Task: estimate the LDA result for HfZr₂Al (P4/mmm, No. 123) (remark: doubtful).
Answer: average Fermi velocity 2.932 10⁵ m/s